DFT results

In experiments on Y3Al5O12 (Ia-3d), the static permittivity is 10.6 (garnet, single crystal, 289 K, at 20.2 GHz). At the revPBE level, YAG (Y3Al5O12) (Ia-3d) shows a static permittivity of 13.